First-principles data

formula  space group  case  method  remark  result
trigonal Ge2LaPd2Zr  No. 164  -  MACE-MPA-0 (machine-learned potential)  -  Voigt–Reuss–Hill shear modulus 43.77 GPa; E_Hill 114.2 GPa; elastic modulus C11 196.1 GPa; elastic modulus C12 88.16 GPa; elastic modulus C13 61.90 GPa; elastic modulus C33 110.8 GPa
monoclinic SSnTe  No. 6  ordered, space group Pm, 63% unlike pairs  MACE-MPA-0 (machine-learned potential)  doubtful: it includes the strain energy of another functional's geometry  relative energy E_rel (reference: Aem2 ordering) -13.66 meV atom⁻¹
karrooite (MgTi2O5)  Cmcm  +1.6% biaxial strain in the (010) plane  GFN1-xTB (tight binding)  -  orientationally averaged effective hole mass (harmonic average) 0.809 m0; E_strained − E_unstrained 3.517 meV atom⁻¹; mean in-plane stress σ_∥ (positive = tensile) 3.484 GPa
orthorhombic Co7Ni5  No. 25  -  HSE12s  -  calculated bandgap energy 0.0 eV